1. amorphous SiO₂ surface at a coverage of 4.1 OH per nm², C atom (in C4H11O2Si; bonded to 3 H and C) of the adsorbed product of the step O-Si(nPr)(OMe)2* + H2O → O-Si(nPr)(OH)(OMe)* + MeOH (earlier: Si(nPr)(OMe)3 binds at O-H and loses OMe as MeOH), surface concentration Γ = 0.69 nm⁻²: PBEsol ΔSCF on r2SCAN+rVV10 geometries (remark: not checked against measurements; one small patch, and a learned potential made the glass; the surface is metastable, as it has a lower form; the product may have lower forms) core-level C 1s binding-energy shift (relative to C bonded to 3 H and C in gaseous Si(nPr)(OMe)3) -0.70 eV
2. amorphous Al₂O₃ surface at a coverage of 7.2 OH per nm², C atom (bonded to H, N and C; one of 2 alike) of intact adsorbed pyridine, surface concentration Γ = 0.90 nm⁻²: r2SCAN ΔSCF on r2SCAN+rVV10 geometries (remark: not checked against measurements; one small patch, and a learned potential made the glass; the surface is metastable, as it has a lower form; less sure, as electrons probably drifted into a level that the hole pulls down) core-level C 1s binding-energy shift (relative to C bonded to H, N and C in gaseous pyridine) 0.24 eV, final-state (screening) part of the C 1s shift (relative to C bonded to H, N and C in gaseous pyridine) -0.99 eV